Simulation summary

| formula | system | method | remark | result |
|---|---|---|---|---|
| thermal ALD of Rh on Rh(100) from Rh(acac)(CO)2, then H2O | doses: 10 Pa for 2 s then 100 Pa for 10 s, with 5 s purges, acac: acetylacetonate | a mean-field microkinetic model on rev-vdW-DF2 (worse than guessing on published processes) | this model missed its lab check; the model has no sink for the precursor's carbon, so any that stays limits growth; saturation is unsure, as dense layers rebuild the surface; no growth of Rh, with solid C favoured; that may be false, as this functional puts deposition too far uphill | net Rh growth per cycle at 100 °C 0.00 atoms/nm² |
| RhAl film growth from [RhCl(CO)₂]2–AlCl₃–H₂ thermal ALD cycles on RhAl(110) terminated by both aluminum and rhodium | doses: 10 Pa for 2 s then 100 Pa for 10 s then 100 Pa for 10 s, with 5 s purges | a mean-field microkinetic model on rev-vdW-DF2 (worse than guessing on published processes) | this model missed its lab check; growth from the precursor alone may be false; the model has no sink for the precursor's carbon, so any that stays limits growth; unlimited, CVD-like growth from an endless supply of gas, off the film's composition | net Rh growth per cycle at 400 °C 150 atoms/nm² |